Calculated properties

- epsilon-Fe: WC electronic DOS in a window of about ±0.2 eV centered on the Fermi energy 1.184 states/eV per atom, Fermi velocity averaged over the Fermi surface 3.791 10⁵ m/s
- CuPF4 (space group R-3m, no. 166): GGA-PBE (remark: doubtful) m_h* (harmonic average over directions) 2.160 m_e
- rutile NbO2, pressurized to 9 GPa: r²SCAN length of lattice vector a 4.897 Å, c-axis lattice parameter 2.850 Å, mass density 6.069 g cm⁻³, ⟨d_NN⟩ 1.978 Å, shortest bond length from Nb to its first coordination sphere 1.978 Å, maximum distance from Nb to its first-shell neighbors 2.058 Å [experimental value: NbO2 (rutile type, P42/mnm) at ambient pressure: density 5.9 g/cm³; NbO2 (rutile, P42/mnm) at ambient pressure: a = 4.84 Å]
- Ta2O5 (space group Cmmm, no. 65), uniaxially strained by +3% along [001], zero transverse strain: MACE-MPA-0 (machine-learned potential) energy relative to the unstrained structure 23.26 meV atom⁻¹, uniaxial stress (+ tensile, − compressive) 16.73 GPa
- ZrTe2, free-standing 2D crystal, biaxial strain ε_∥ = +1.5%: GGA-PBE work function Φ 4.9 eV
- spinel CdAl2O4 (space group Fd-3m), +0.8% uniaxial strain along [001]: GGA-PBEsol mass density 5.167 g cm⁻³, ⟨d_NN⟩ 1.966 Å, shortest bond length from O to its first coordination sphere 1.942 Å, maximum distance from O to its first-shell neighbors 2.112 Å, ⟨ε_⊥⟩ -0.319 %
- Cs2RbF3 (space group I4/mmm), +1.2% biaxial strain in the (110) plane: GGA-PBE ε_zz (z normal to the (110) plane) -0.723 %
- LiTl2InF6 (space group Fm-3m, no. 225), +1% uniaxial deformation along [001]: PET-OMAD-S (machine-learned potential) energy relative to the unstrained structure 0.129 meV atom⁻¹, uniaxial stress (+ tensile, − compressive) 0.273 GPa
- NaLiO (space group P63/mmc, no. 194): GGA-PBE energy relative to the F-43m phase -78.33 meV atom⁻¹
- LiGaO2 (space group P4/mmm), +1.6% uniaxial strain along [001]: PBE+D3 (remark: doubtful; without LO-TO splitting) maximum zone-center phonon frequency (no LO-TO splitting) 658 cm-1
- CoPtPdMn (space group Pmmm, no. 47): GGA-PBEsol (remark: not the ground state) electronic DOS in a window of about ±0.2 eV centered on the Fermi energy 1.198 states/eV per atom, Fermi velocity averaged over the Fermi surface 2.832 10⁵ m/s, spin polarisation near the Fermi level -33.85 %, highest spin moment of any atom 3.531 μ_B
- Ga3Al (space group P4/mmm): LDA (remark: without LO-TO splitting) maximum zone-center phonon frequency (no LO-TO splitting) 229 cm-1
- Co2NiSi6 (space group I4/mmm, no. 139), -2% uniaxial deformation along [100]: GGA-PBE electronic DOS in a window of about ±0.2 eV centered on the Fermi energy 0.256 states/eV per atom, energy relative to the unstrained structure 3.361 meV atom⁻¹, uniaxial stress (+ tensile, − compressive) -3.906 GPa
- InAsO4 (space group Cmmm, no. 65): GGA-PBE heat of formation -1.2 eV per atom [experimental value: InAsO4 (phase not stated): formation enthalpy -233.8 kcal/mol, or -1.69 eV/atom (298 K)]
- Y2AlN3 (space group C2/m): r²SCAN heat of formation -1.5 eV per atom
- YGaAlN3 (space group P3m1, no. 156), lattice fixed to that of YScAlN3: GGA-PBEsol computed VBM–CBM gap 1.0 eV